rev-vdW-DF2 gives T-phase BiFeO3 (+1.6% (001) biaxial strain, out-of-plane dimension fixed) an average nearest-neighbor distance of 2.004 Å, a distance from oxygen to the closest atom in its first coordination shell of 1.846 Å and a largest O–ligand distance in the first coordination shell of 1.996 Å.
rev-vdW-DF2 predicts that rhombohedral Ga2AsBr (R3m) (+1% (0001) biaxial strain, out-of-plane dimension fixed) has an average nearest-neighbor distance of 2.575 Å, a distance from bromine to the closest atom in its first coordination shell of 2.766 Å and a largest Br–ligand distance in the first coordination shell of 2.766 Å.
PBE+D3(BJ) predicts that trigonal In4Se3S (P3m1) has an average nearest-neighbor distance of 2.623 Å, a lattice parameter along the a axis of 3.979 Å, a c of 16.66 Å and an avg. NN distance at the In site (4 neighbors) of 2.662 Å.
DFT-PBEsol gives monoclinic Hf2ZrTiO8 (Pm) (+4.5% (010) biaxial strain, out-of-plane dimension fixed) an average nearest-neighbor distance of 2.032 Å, a distance from titanium to the closest atom in its first coordination shell of 1.931 Å and a largest Ti–ligand distance in the first coordination shell of 2.387 Å.
DFT-PBEsol predicts that γ-Zn3P2O8 (shear strain of +1.5% between the [001] and [010] directions) has an average nearest-neighbor distance of 1.648 Å, a distance from phosphorus to the closest atom in its first coordination shell of 1.544 Å and a largest P–ligand distance in the first coordination shell of 1.573 Å.
DFT-PBEsol predicts that monoclinic BaCaGa2Bi2 (P2/m) (+2.4% [100] uniaxial strain, lateral dimensions fixed) has an average nearest-neighbor distance of 2.893 Å, a distance from barium to the closest atom in its first coordination shell of 3.691 Å and a largest Ba–ligand distance in the first coordination shell of 3.741 Å.
DFT-PBEsol gives CsCl-type RuSi (+2% (001) biaxial strain, out-of-plane dimension fixed) an average nearest-neighbor distance of 2.558 Å, a distance from silicon to the closest atom in its first coordination shell of 2.558 Å and a largest Si–ligand distance in the first coordination shell of 2.558 Å.
DFT-PBE gives trigonal RuNi2Co3 (P3m1) (same cell size and shape as RuRh2Co3) an average nearest-neighbor distance of 2.561 Å and an avg. NN distance at the Ni site (12 neighbors) of 2.625 Å.
rev-vdW-DF2 gives trigonal InBNAs (P3m1) (same cell size and shape as GaBNAs) an average nearest-neighbor distance of 2.050 Å and a mean distance between the In site and its first-shell neighbors of 2.378 Å.
rev-vdW-DF2 gives rhombohedral SnSi3C6 (R3m) (same cell size and shape as GeSi3C6) an average nearest-neighbor distance of 1.748 Å and an avg. NN distance at the Sn site (4 neighbors) of 2.354 Å.
PBE+D3(BJ) gives TiMoS2Se2 (P3m1) (-1.5% uniaxial strain along [1-100], other dimensions held) an average nearest-neighbor distance of 2.442 Å, a distance from sulfur to the closest atom in its first coordination shell of 2.385 Å and a largest S–ligand distance in the first coordination shell of 2.414 Å.
DFT-PBE gives Li3Fe3NbO8 (R-3m) (+1.5% uniaxial strain along [0001], other dimensions held) an average nearest-neighbor distance of 2.063 Å, a distance from niobium to the closest atom in its first coordination shell of 1.996 Å and a largest Nb–ligand distance in the first coordination shell of 1.996 Å.
DFT-PBEsol predicts that 2H-ZnSe (+1% [0001] uniaxial strain, lateral dimensions fixed) has an average nearest-neighbor distance of 2.444 Å, a distance from selenium to the closest atom in its first coordination shell of 2.444 Å and a largest Se–ligand distance in the first coordination shell of 2.456 Å.
DFT (LDA) gives orthorhombic IrHf2NbO8 (Cmm2) (+2.4% [100] uniaxial strain, lateral dimensions fixed) an average nearest-neighbor distance of 1.998 Å, a distance from hafnium to the closest atom in its first coordination shell of 2.021 Å and a largest Hf–ligand distance in the first coordination shell of 2.193 Å.
DFT-PBE predicts that tetragonal SrPbTi2O6 (I-42m) (same cell size and shape as SrCaTi2O6) has an average nearest-neighbor distance of 2.087 Å and an avg. NN distance at the Pb site (8 neighbors) of 2.685 Å.
DFT-PBE gives trigonal BaMg2Bi2 (P-3m1) (same cell size and shape as BaMg2Sb2) an average nearest-neighbor distance of 3.056 Å and an avg. NN distance at the Bi site (4 neighbors) of 2.941 Å.